Task: estimate the AM05 result for RuCoAl₂ (space group R-3m).
Answer: DOS within ~0.4 eV of EF 0.704 states/eV per atom

Task: estimate the revPBE+D3(BJ) result for neutral arsenic on the gallium site (next to 1 As and 3 Sb) in CuPt-ordered GaAs₀.₅Sb₀.₅ (space group R3m) (supercell of 28 atoms).
Answer: DOS within ~0.4 eV of EF 0.130 states/eV per atom

Task: estimate the DFT (PBEsol) result for iron substituting for aluminum (site 4 of 4) in ordered AlP₀.₇₅Sb₀.₂₅ (space group R3m) (1 out of 16).
Answer: DOS within ~0.4 eV of EF 0.165 states/eV per atom, spin polarisation of the electronic states near the Fermi level -37.72 %, total spin moment ms of the cell 4.1 μ_B and max. atomic spin moment ms 2.902 μ_B

Task: estimate the revPBE result for a neutral vacancy on the indium sublattice in ordered In₀.₅Ga₀.₅P₀.₅Sb₀.₅ (space group R3m) (supercell of 28 atoms).
Answer: DOS within ~0.4 eV of EF 0.217 states/eV per atom

Q: What does DFT (r2SCAN) give for Hf₄TaVNb₂N₈ (space group Fmm2)?
A: The DOS within ~0.4 eV of EF is 0.351 states/eV per atom and the Hf₂TaNbN₄–Hf₂VNbN₄ mixing energy (Pmm2 endmembers as reference) is -5.036 meV/atom.

Task: estimate the rSCAN result for spinel ZnNi₂O₄.
Answer: DOS within ~0.4 eV of EF 0.455 states/eV per atom, spin polarisation of the electronic states near the Fermi level 99.95 % and max. atomic spin moment ms 0.950 μ_B

Q: What does DFT (PBEsol) give for a neutral vacancy on the carbon sublattice in rock-salt zirconium monocarbide (supercell of 32 atoms)?
A: The DOS within ~0.4 eV of EF is 0.226 states/eV per atom.

Q: What does SCAN give for neutral tantalum on the hafnium site in HfTa₂Si₆ (space group C222) (supercell of 36 atoms)?
A: The DOS within ~0.4 eV of EF is 0.252 states/eV per atom.

Q: What does DFT (PBEsol) give for TiWTaC₃ (space group Pm)?
A: The DOS within ~0.4 eV of EF is 0.366 states/eV per atom.

Q: What does DFT (PBE) give for ordered Ta₁.₅Nb₁.₅C₂P (space group R32)?
A: The DOS within ~0.4 eV of EF is 0.505 states/eV per atom.

Q: What does DFT (r2SCAN) give for aluminum substituting for tin (9-fold site) in NaSn₅ (space group P-42₁m) (1 out of 20)?
A: The DOS within ~0.4 eV of EF is 0.188 states/eV per atom.

Task: estimate the DFT (PBEsol) result for carbon substituting for nitrogen in tungsten mononitride (space group P6₃mc) (1 out of 18).
Answer: DOS within ~0.4 eV of EF 0.644 states/eV per atom

Q: What does DFT (LDA) give for RuCoPtNi (space group P4mm)?
A: The DOS within ~0.4 eV of EF is 1.352 states/eV per atom, the spin polarisation of the electronic states near the Fermi level is -9.82 % and the max. atomic spin moment ms is 0.804 μ_B.

Q: What does DFT (PBE) give for neutral nitrogen at an interstitial site in ordered PtGe₀.₂₅Si₀.₇₅ (space group Pmc2₁) (supercell of 32 atoms)?
A: The DOS within ~0.4 eV of EF is 0.237 states/eV per atom.

Q: What does DFT (PBE) give for lead substituting for hafnium (site 1 of 4) in Hf₄ZrNbN₆ (space group P3m1) (with 25% lead)?
A: The DOS within ~0.4 eV of EF is 0.292 states/eV per atom.

Task: estimate the DFT (PBEsol) result for molybdenum substituting for vanadium in cubic vanadium monoxide (1 out of 16).
Answer: DOS within ~0.4 eV of EF 0.664 states/eV per atom, spin polarisation of the electronic states near the Fermi level 5.43 %, total spin moment ms of the cell 0.389 μ_B and max. atomic spin moment ms 1.999 μ_B

Task: estimate the DFT (PBE) result for tellurium substituting for phosphorus in Sc₂PBr₃ (space group P4/mmm) (1 out of 4).
Answer: DOS within ~0.4 eV of EF 0.286 states/eV per atom

Task: estimate the DFT (PBEsol) result for nickel sesquioxide (space group R-3c).
Answer: DOS within ~0.4 eV of EF 0.722 states/eV per atom and max. atomic spin moment ms 0.000 μ_B

Task: estimate the DFT (PBEsol) result for ordered Hf₀.₇₅Zr₀.₂₅Ge₀.₅Si₁.₅ (space group C2).
Answer: DOS within ~0.4 eV of EF 0.314 states/eV per atom and Hf₂GeSi₃–Zr₂GeSi₃ mixing energy (C2 endmembers as reference) -0.222 meV/atom

Task: estimate the DFT (PBE) result for NaAu₂ (space group I4₁/amd) (with -0.5% equibiaxial strain applied parallel to (001)).
Answer: DOS within ~0.4 eV of EF 0.271 states/eV per atom

Q: What does DFT (PBE) give for a neutral vacancy on the platinum sublattice in RuPt₂ (space group Immm) (supercell of 27 atoms)?
A: The DOS within ~0.4 eV of EF is 1.403 states/eV per atom.

Task: estimate the DFT (PBE) result for titanium monocarbide (space group P6₃/mmc).
Answer: DOS within ~0.4 eV of EF 0.140 states/eV per atom

Q: What does DFT (PBE) give for neutral hydrogen at an interstitial site in face-centered cubic platinum (supercell of 27 atoms) (remark: doubtful)?
A: The DOS within ~0.4 eV of EF is 1.412 states/eV per atom.

Task: estimate the DFT (PBE) result for Pt substituting for Cu in Be4CuZn (space group F-43m) (25% Pt).
Answer: DOS within ~0.4 eV of EF 0.137 states/eV per atom

Q: What does DFT (r2SCAN) give for boron substituting for carbon (site 3 of 3) in Hf₃Nb₂C₅ (space group C2/m) (1 out of 15)?
A: The DOS within ~0.4 eV of EF is 0.258 states/eV per atom.

Q: What does PBE+D3(BJ) give for arsenic substituting for tellurium in Ti₃Se₄Te₂ (space group P-3m1) (1 out of 8)?
A: The DOS within ~0.4 eV of EF is 0.409 states/eV per atom.

Q: What does optB88-vdW give for ZrTiSe4 (space group P2/m) (under +2.4% of biaxial strain in the (100) plane)?
A: The DOS within ~0.4 eV of EF is 0.228 states/eV per atom.

Q: What does DFT (PBEsol) give for a neutral Sb-on-P antisite (next to 5 In) in In2AlP2Sb (space group I4mm) (30-atom cell)?
A: The DOS within ~0.4 eV of EF is 0.310 states/eV per atom.

Q: What does DFT (r2SCAN) give for TaWSi₄ (space group C2/m)?
A: The DOS within ~0.4 eV of EF is 0.236 states/eV per atom.

Task: estimate the DFT (r2SCAN) result for neutral nitrogen at an interstitial site in RhIr₃O₈ (space group P2/m) (supercell of 24 atoms).
Answer: DOS within ~0.4 eV of EF 0.449 states/eV per atom

Q: What does DFT (PBEsol) give for a neutral vacancy on the tellurium sublattice (next to 3 Nb) in NbWTe₄ (space group P-6m2) (supercell of 24 atoms)?
A: The DOS within ~0.4 eV of EF is 0.271 states/eV per atom.

Task: estimate the DFT (r2SCAN) result for neutral oxygen at an interstitial site in Si₃C (space group P-4m2) (supercell of 32 atoms).
Answer: DOS within ~0.4 eV of EF 0.119 states/eV per atom